1. AlIn3 (Pm-3m): DFT (PBE) (remark: doubtful: it includes the strain energy of another functional's geometry) energy of mixing from Al and In in the Fm-3m structure 123.5 meV/atom